At the DD-PBE0 on HSE06 geometries level, a substitutional Ni impurity in Si (charge +1, spin 1/2, about C3v symmetry, nucleus: Ni with 4 Si at 2.28 to 2.29 Å, part of the defect and with the most spin) (remark: transition-metal guests' couplings missed their lab check; sensitive to the k-mesh; much of the isotropic part may be the PAW potential's error; rough, as it's sensitive to the k-mesh; the orbital term is left out, and may be large) shows an isotropic ⁶¹Ni hyperfine coupling a of 4.98 MHz.